Simulation summary

1. O interstitial at the SiO2/Si0.75Ge0.25(001) interface (Si0.75Ge0.25 strained to Si), Si0.75Ge0.25, 1.7 Å from interface 1, bonding to Si: 3 at charge +2, 2 at charge 0: HISS (remark: one site in one model; shallow levels aren't counted) stable charge state q for E_F anywhere in the Si0.75Ge0.25 band gap 0.00 e